First-principles data

Formula & Symmetry & Case & Method & Result \\
\hline
Ba$_{2}$C$_{2}$Cl & C2/c, No. 15 & - & r²SCAN & cell volume per atom 26.5 Å³/atom \\
Rh$_{2}$FeS$_{4}$ & I4$_{1}$/amd, No. 141 & substitutional Ni on the Fe site, 1 in every 4 substituted & PBEsol & lattice parameter a 6.728 Å; cell parameter along the c axis 9.533 Å; ⟨d⟩ from the doped site to its 4 NNs 2.151 Å; relative change in volume per atom 0.443 % \\